{"formula": "MoSi2 (C11b) (211) twin boundary with Mo on Si sites", "case": "substituting on the most open Si site, one antisite atom per 0.85 nm²", "xc": "r2SCAN meta-GGA", "remark": "not checked against measurements", "segregation energy relative to a substitutional site in bulk MoSi2 (negative = favorable segregation) [eV]": -3.14}
{"formula": "CN adsorbed on Co/Si-terminated CoSi2(110)", "case": "A = 1.21 nm²", "xc": "optB88-vdW//rev-vdW-DF2", "remark": "not checked against measurements", "coverage-dependent average formation energy per adsorbate, θ = 0.8 nm⁻², relative to CH4, NH3 and H2 in the gas phase [eV]": 2.33, "coverage-dependent average formation energy per adsorbate, θ = 3.3 nm⁻², relative to CH4, NH3 and H2 in the gas phase [eV]": 2.41, "coverage-dependent average formation energy per adsorbate, θ = 4.9 nm⁻², relative to CH4, NH3 and H2 in the gas phase [eV]": 2.40, "coverage-dependent average formation energy per adsorbate, θ = 6.6 nm⁻², relative to CH4, NH3 and H2 in the gas phase [eV]": 2.47, "coverage-dependent average formation energy per adsorbate, θ = 8.2 nm⁻², relative to CH4, NH3 and H2 in the gas phase [eV]": 2.58, "coverage-dependent average formation energy per adsorbate, θ = 9.9 nm⁻², relative to CH4, NH3 and H2 in the gas phase [eV]": 2.71}
{"formula": "HfO2", "sg": "Pca21", "case": "Y on Hf's site", "xc": "r2SCAN meta-GGA", "QTAIM charge of the Y atom with the defect in the +1 charge state [e]": 2.23, "QTAIM charge of the Y atom with the defect in the -1 charge state [e]": 2.25}
{"formula": "Ga-Zn-O in the amorphous phase (Ga:Zn at. ratio 2:1)", "case": "O atom (bonded to 3 Ga and 1 Zn; 3.91 Å from the defect) at interstitial H (charge -1; as a hydroxyl; nearest metals Zn at 2.4 Å, Zn at 2.5 Å, Zn at 2.6 Å, Zn at 2.8 Å and Ga at 2.8 Å)", "xc": "LAK on r2SCAN geometries", "remark": "such values missed their lab check; a learned potential made the glass; metals trap two of the electrons, and in HSE06 such forms are almost never as stable as charge +1; includes a lasting rearrangement of the glass", "nuclear quadrupole coupling constant C_Q of ¹⁷O [MHz]": -3.23}
{"formula": "wurtzite aluminium nitride", "sg": "P6_3mc", "case": "nearest-neighbor C(N)–Si(Al) pair, charge 0, atom: Al with 3 N at 1.90 to 1.91 Å and 1 C at 1.93 Å, 1.9 Å from the defect", "xc": "PBEsol ΔSCF on r2SCAN geometries", "remark": "such values missed their lab check, which had only other elements", "ΔBE(Al 2p) vs. defect-free bulk [eV]": -0.56}
{"formula": "Ru(0001) slab with an ordered (2×2) overlayer of O adatoms in threefold hcp positions (¼ monolayer)", "case": "Cl atom (bonded to 2 Ru of the surface) of reacted MoO2Cl2 (split into ClMoO2 (on O and Ru) and Cl (on Ru)), coverage 0.99 × 10¹⁴ cm⁻²", "xc": "PBEsol ΔSCF on r2SCAN+rVV10 geometries", "remark": "not checked against measurements; other products may be lower", "Cl 2p3/2 core-level shift (CLS) from Cl bound to Mo in gas-phase MoO2Cl2 after conversion to the vacuum scale by adding the adsorbate-free surface's work function [eV]": -2.87}
{"formula": "amorphous Al2O3 with 7.2 OH/nm²", "case": "reaction O-H* + AlMe3 → O-AlMe2* + CH4 (AlMe3 = trimethylaluminium), supercell area of 1.11 nm²", "xc": "HSE06-D3(BJ)//r2SCAN+rVV10", "remark": "r2SCAN+rVV10 missed its lab check on barriers; a lower path may exist; one patch of a glass that a learned potential made; the slab has a lower form", "ΔE‡ relative to the separated reactants [eV]": -1.45}
{"formula": "reaction Ni(iPr-amd)2(g) + 2 SiH2I2(g) → NiSi2(s) + 2 CH3CH(CH3)NCCH2(g) + 2 CH3CN(g) + C2H2(g) + 4 H2(g) + 4 HI(g)", "case": "iPr-amd: N,N'-diisopropylacetamidinate", "xc": "rev-vdW-DF2", "remark": "this method missed its lab check, putting depositions too far uphill", "reaction energy (electronic) [eV]": 9.87, "reaction free energy ΔG(T = 200 °C, pi = 1 bar for each gas) [eV]": 1.39, "reaction free energy ΔG(T = 300 °C, pi = 1 bar for each gas) [eV]": -0.08, "reaction free energy ΔG(T = 400 °C, pi = 1 bar for each gas) [eV]": -1.55}
{"formula": "gas-phase reaction SiH3OC(CF3)(CHC(CF3)(O)) → SiHOC(CF3)(CHC(CF3)(O)) + H2", "xc": "PBE0-D3(BJ)", "remark": "not checked against measurements; a ground state's spin is unsure", "enthalpy of reaction at 298 K [kJ/mol]": 114.3, "ΔS_rxn (298 K, 1 bar) [J/(mol K)]": 109}
{"formula": "gaseous ZrCl(NH2)", "case": "name: amidochlorozirconium", "xc": "binary-encounter-Bethe (BEB) theory on Hartree-Fock orbitals with an ωB97M-V threshold", "remark": "not checked against measurements; Hartree-Fock's electronic state may differ from DFT's; a ground state's spin is unsure", "electron-impact TICS at 50 eV [Å²]": 10.7, "electron-impact TICS at 70 eV [Å²]": 11.0, "electron-impact TICS at 100 eV [Å²]": 10.4, "electron-impact TICS at 200 eV [Å²]": 8.09, "electron-impact TICS at 500 eV [Å²]": 4.67, "electron-impact TICS at 1000 eV [Å²]": 2.81}
{"formula": "non-crystalline InGaZnO4", "case": "O atom (bonded to 2 In and 2 Ga; to 3 In and 2 Ga without the defect; 3.89 Å from the defect) at an O vacancy (charge +2; the missing O was bonded to 2 In, 1 Ga and 1 Zn; nearest metals In at 2.3 Å, Zn at 2.4 Å, In at 2.5 Å, Ga at 2.8 Å and Zn at 3.3 Å)", "xc": "r2SCAN meta-GGA", "remark": "such values missed their lab check; a learned potential made the glass", "nuclear quadrupole coupling constant C_Q of ¹⁷O [MHz]": -2.70, "asymmetry ηQ of the quadrupole coupling tensor": 0.43}
{"formula": "the aqueous cleavage of the Si-H bond of Si(OH)2F-H by HF2⁻", "case": "3 further explicit waters, etchant at 1 mol/L, associative path", "xc": "LC-ωPBE-D3(BJ)/SMD//B3LYP-D4", "remark": "this method missed its lab check; the change with temperature is unreliable", "log10 of the Eyring rate constant per bond (s⁻¹) at 80 °C and 1 M etchant": 1.9}
{"formula": "cleavage of the Si–O bond by aqueous F⁻ in the Si(OH)3-OSi(OH)3 cluster model of SiO2", "case": "6 additional explicit H₂O, etchant at 1 mol L⁻¹, associative reaction path", "xc": "r2SCAN-D4/SMD//B3LYP-D4", "remark": "this method missed its lab check", "G_rel of the reactant complex (RC) at 25 °C, with the infinitely separated reactants set to zero [kJ/mol]": -31.5, "G(TS1) − G(separated reactants) for Si–F formation at 25 °C [kJ/mol]": 10.5, "free energy of the adduct intermediate relative to the isolated reactants at 25 °C [kJ/mol]": 2.2, "Gibbs free energy change ΔG on going from the separated reactants to the second TS (Si–O scission) at 25 °C [kJ/mol]": 28.0, "Gibbs free energy of the product complex relative to the separated reactants at 25 °C [kJ/mol]": -5.7}
{"formula": "NH2- and NH-covered beta-phase Si3N4(0001) (6.0 and 6.0 per nm², respectively)", "case": "C atom (in C6H16HfN2; bonded to 2 H, N and C; one of 2 alike) of the adsorbed product of the step N-H* + N-Hf(NEtMe)3* → (N)2Hf(NEtMe)2* + HNEtMe (earlier: Hf(NEtMe)4 binds at N-H and loses NEtMe as HNEtMe), coverage 0.67 × 10¹⁴ cm⁻²", "xc": "HSE06 ΔSCF on r2SCAN+rVV10 geometries", "remark": "not checked against measurements; the product may have lower forms", "C 1s core-level shift with respect to C bound to 2 H, N and C in gaseous TEMAH [eV]": -1.44}
{"formula": "CHCO* → CH* + CO* on Rh(211)", "xc": "r2SCAN+rVV10//rev-vdW-DF2", "remark": "the same calculation in rev-vdW-DF2 missed its lab check; the slab's lower magnetic state isn't used", "activation energy from the adsorbed reactant [eV]": 0.80}
{"formula": "gas-phase reaction HN(CH3)2 + Si(OH)(OSiH3)3 → H2O + Si(OSiH3)3(N(CH3)2)", "case": "second reactant: a molecular model of a lone silanol; surface modeled: silica", "xc": "ωB97X-D3(BJ)", "relative entropy ΔS of the singlet TS in step 2 of 2 at 298 K and 1 bar (separated reactants as zero) [J/(mol K)]": -228.3, "zero-point energy contribution to the transition-state enthalpy relative to the separated reactants (singlet pathway, step 2 of 2) [kJ/mol]": 3.3}